{"compound": "Y₃Ca", "space_group": "P4/mmm, No. 123", "method": "SCAN", "heat of formation [eV per atom]": 0.08}
{"compound": "HfSc₂N₂", "space_group": "R3̄m, No. 166", "method": "r²SCAN+rVV10+SOC", "V/N [Å3/atom]": 14.1}
{"compound": "HfV2WO10", "space_group": "P4", "method": "DFT (PBEsol)", "remark": "doubtful", "direction-averaged hole mass m_h (harmonic mean) [m_e]": 0.584}
{"compound": "RaSnF6", "space_group": "R-3", "system": "at 6 GPa", "method": "r2SCAN meta-GGA", "unit-cell parameter a [Å]": 7.262, "lattice constant c [Å]": 7.293, "calculated density [g/cm^3]": 6.860, "average nearest-neighbor distance ⟨d_NN⟩ [Å]": 2.065, "minimum first-shell coordination distance d_min of Ra [Å]": 2.769, "distance from Ra to its farthest first-shell neighbor [Å]": 2.887}
{"compound": "titanium monosulfide", "space_group": "P6₃/mmc, No. 194", "system": "ε_biax = -2.4% in the (101̄0) plane, all other strains zero", "method": "DFT (PBEsol)", "avg. Fermi velocity v_F [10⁵ m/s]": 2.918, "E_strained − E_unstrained [meV/atom]": 20.83, "avg. in-plane stress (+ = tension) [GPa]": -10.40}
{"compound": "Lu₂GeMoO₈", "space_group": "I4̄, No. 82", "method": "PET-MAD-S 1.6 (machine-learned potential)", "bulk elastic modulus [GPa]": 154}
{"compound": "AgSn5", "space_group": "Cmmm", "method": "r2SCAN meta-GGA", "electronic density of states near the Fermi level (within about 0.2 eV) [states/eV per atom]": 0.468}
{"compound": "wolframite-type ScTaO4", "space_group": "P2/c", "system": "+1.5% biaxial strain in the (010) plane", "method": "SevenNet-0 (machine-learned potential)", "remark": "without LO-TO splitting", "maximum zone-center phonon frequency (no LO-TO splitting) [cm-1]": 772}
{"compound": "α-tin monosulfide", "system": "ε_biax = -2.25% in the (001) plane, all other strains zero", "method": "DFT (PBEsol)", "remark": "doubtful: it relaxed to a cell whose proportions differ from the given one's by over 8%", "computed lowest direct band-gap energy E_dir [eV]": 0.435, "experiment": "unstrained SnS (orthorhombic, Pnma): smallest direct gap = 1.3 eV (approximate)"}
{"compound": "BiLiCa", "space_group": "I4/mmm, No. 139", "method": "DFT-LDA", "computed band gap E_g [eV]": 0.00}
{"compound": "ZrSe", "space_group": "P6̄m2, No. 187", "system": "at the lattice parameters of ZrTe", "method": "HSE06 hybrid DFT", "remark": "without LO-TO splitting", "maximum zone-center phonon frequency (no LO-TO splitting) [cm-1]": 178}
{"compound": "LaGaOSe2", "space_group": "Pbcm", "method": "BEEF-vdW", "V/N [Å3/atom]": 21.1}